interstitial Sn in amorphous HfO₂ (net charge +1, mean of per-cell minimum-energy sites) was studied in r²SCAN (remark: this method missed its lab check; a learned potential made the glass; an electronic state is unsure), where its nearest-neighbor distance of Sn equals 2.12 Å.
Within r²SCAN, Si-site Sn at the Si-core Frank partial dislocation of vacancy character in SiC (P6₃mc, No. 186) (4H polytype, b = 1/4[0001], u = ⟨11-20⟩, stacking-fault plane (0001), lowest-energy core model found, linear defect density 1 per 12.3 Å) is found to have a distance between tin and its closest atom in the bulk, charge 0 of 2.09 Å, a Löwdin partial charge of Sn in the bulk for the 0 charge state of 1.09 e and a relaxation volume in the bulk, charge state 0 of 9.6 Å3.
a single Sn interstitial in silicon-rich amorphous SiN:H with 13% H content (net charge +1, mean of per-cell minimum-energy sites) was studied in r²SCAN (remark: this method missed its lab check; the glass is a bond-switching model), where its nearest-neighbor distance of Sn equals 2.38 Å.